Formula, Case, Functional, Remark, Result
gaseous BMe3(PH3), name: trimethyl(phosphine)boron, r²SCAN-D4//ωB97X-D3(BJ), not checked against measurements; the ion is at best metastable; a dipole-bound anion wouldn't show in this basis, adiabatic EA with the anion optimized to a complex of weakly interacting fragments 0.15 eV
gaseous Si(nBu)Cl, name: butylchlorosilicon, ωB97M-V//ωB97X-D3(BJ), not checked against measurements, electron affinity (adiabatic) 0.76 eV
gaseous CH3CH2CH2CH2O, -, ωB97M-V//ωB97X-D3(BJ), not checked against measurements, electron affinity (adiabatic) 1.65 eV
gaseous HOCO, name: hydroxyformyl radical, r²SCAN-D4//ωB97X-D3(BJ), this method's mean absolute error is over its lab check's limit, electron affinity (adiabatic) 1.27 eV
gaseous Rh(EtCp)(cod), "name: (1,5-cyclooctadiene)(ethylcyclopentadienyl)rhodium", PBE0-D3(BJ)//ωB97X-D3(BJ), not checked against measurements; the ion is at best metastable, electron affinity (adiabatic) -0.31 eV; vertical detachment energy (VDE) of the anion 0.24 eV
gaseous SiHBr3, name: tribromosilane, PBE0-D3(BJ)//ωB97X-D3(BJ), not checked against measurements, electron affinity (adiabatic) 1.05 eV; vertical detachment energy (VDE) of the anion 2.79 eV
gaseous TeOF4, name: tetrafluorooxotellurium, r²SCAN-D4//ωB97X-D3(BJ), this method's mean absolute error is over its lab check's limit, electron affinity (adiabatic) 3.83 eV
gaseous SiHClBr2, name: dibromochlorosilane, r²SCAN-D4//ωB97X-D3(BJ), not checked against measurements, electron affinity (adiabatic) 1.04 eV; vertical detachment energy (VDE) of the anion 2.77 eV
gaseous SiCl3CHSiCl3, -, ωB97M-V//ωB97X-D3(BJ), not checked against measurements, electron affinity (adiabatic) 3.50 eV
gaseous ZnEt2(OH2), name: aquadiethylzinc, PBE0-D3(BJ)//ωB97X-D3(BJ), not checked against measurements; the ion is at best metastable; a dipole-bound anion wouldn't show in this basis, adiabatic EA with the anion optimized to a complex of weakly interacting fragments -0.23 eV
gaseous Nb(SiH3)F3, name: trifluoro(silyl)niobium, ωB97M-V//ωB97X-D3(BJ), not checked against measurements, electron affinity (adiabatic) 1.79 eV
gaseous SiHF2Cl, name: chlorodifluorosilane, ωB97M-V//ωB97X-D3(BJ), the ion is at best metastable, electron affinity (adiabatic) -0.19 eV
gaseous SiEt, name: ethylsilicon, B2GP-PLYP-D3(BJ)//ωB97X-D3(BJ), -, electron affinity (adiabatic) 0.81 eV
gaseous MnI2, name: manganese diiodide, ωB97M-V//ωB97X-D3(BJ), not checked against measurements, electron affinity (adiabatic) 1.83 eV
gaseous PCl(NCO), name: chloro(isocyanato)phosphorus, ωB97M-V//ωB97X-D3(BJ), not checked against measurements, electron affinity (adiabatic) 1.67 eV
gaseous Ni(CO)4, name: tetracarbonylnickel, ωB97M-V//ωB97X-D3(BJ), not checked against measurements; the ion is at best metastable, electron affinity (adiabatic) -0.07 eV; vertical detachment energy (VDE) of the anion 0.74 eV
gaseous CH2FCH=CH2, name: 3-fluoropropene, PBE0-D3(BJ)//ωB97X-D3(BJ), not checked against measurements; the ion is at best metastable, adiabatic EA with the anion optimized to a complex of weakly interacting fragments -0.18 eV; anion vertical detachment energy (anion consists of loosely bound fragments) 3.39 eV
gaseous ZnMe(NHMe2), name: (dimethylamine)(methyl)zinc, ωB97M-V//ωB97X-D3(BJ), not checked against measurements, adiabatic EA with the anion optimized to a complex of weakly interacting fragments 0.70 eV
gaseous Ti(SMe)3, name: tris(methanethiolato)titanium, ωB97M-V//ωB97X-D3(BJ), not checked against measurements, adiabatic electron affinity (AEA) for forming the rearranged anion 1.54 eV
gaseous SnH2Me2, name: dihydridodimethyltin, ωB97M-V//ωB97X-D3(BJ), not checked against measurements; the ion is at best metastable, electron affinity (adiabatic) -0.73 eV; vertical detachment energy (VDE) of the anion 0.64 eV
gaseous Ru(OMe)3, name: trimethoxoruthenium, PBE0-D3(BJ)//ωB97X-D3(BJ), not checked against measurements; a ground state's spin is unsure, electron affinity (adiabatic) 1.18 eV; vertical detachment energy (VDE) of the anion 1.67 eV
gaseous InH(OSiMe3), name: hydrido(trimethylsiloxo)indium, ωB97M-V//ωB97X-D3(BJ), not checked against measurements, electron affinity (adiabatic) 2.05 eV
gaseous TaCl4(C2H4), name: tetrachloro(ethylene)tantalum, ωB97M-V//ωB97X-D3(BJ), not checked against measurements, electron affinity (adiabatic) 3.20 eV
gaseous GeH2(OMe)2, name: dimethoxygermane, ωB97M-V//ωB97X-D3(BJ), not checked against measurements; the ion is at best metastable, electron affinity (adiabatic) -0.41 eV; vertical detachment energy (VDE) of the anion 1.74 eV
gaseous GaMe2(NiPr2), name: (diisopropylamido)dimethylgallium, PBE0-D3(BJ)//ωB97X-D3(BJ), not checked against measurements; the ion is at best metastable, electron affinity (adiabatic) -0.18 eV; vertical detachment energy (VDE) of the anion 0.61 eV
gaseous Ga(OSiH3), name: (siloxo)gallium, CCSD(T)//ωB97X-D3(BJ), not checked against measurements; more diffuse functions might bind the anion more; the ion is at best metastable, electron affinity (adiabatic) -0.03 eV; vertical detachment energy (VDE) of the anion 0.16 eV
gaseous NHEt, name: ethylaminyl radical, PBE0-D3(BJ)//ωB97X-D3(BJ), this method's mean absolute error is over its lab check's limit, electron affinity (adiabatic) 0.41 eV
gaseous Si(CH2tBu)Cl3, name: trichloro(neopentyl)silane, ωB97M-V//ωB97X-D3(BJ), -, electron affinity (adiabatic) 0.28 eV
gaseous RuClBr3, name: tribromochlororuthenium, CCSD(T)//ωB97X-D3(BJ), not checked against measurements; a ground state's spin is unsure, electron affinity (adiabatic) 4.02 eV; vertical detachment energy (VDE) of the anion 4.51 eV
gaseous Pd(allyl)2, name: bis(allyl)palladium, ωB97M-V//ωB97X-D3(BJ), not checked against measurements; the ion is at best metastable, electron affinity (adiabatic) -0.06 eV; vertical detachment energy (VDE) of the anion 0.79 eV
gaseous Bi(NH2)3, name: triamidobismuth, B2GP-PLYP-D3(BJ)//ωB97X-D3(BJ), not checked against measurements; the ion is at best metastable; a dipole-bound anion wouldn't show in this basis, electron affinity (adiabatic) -0.03 eV
gaseous GaCl(NH3), name: amminechlorogallium, r²SCAN-D4//ωB97X-D3(BJ), not checked against measurements; the ion is at best metastable; a dipole-bound anion wouldn't show in this basis, adiabatic EA with the anion optimized to a complex of weakly interacting fragments 0.13 eV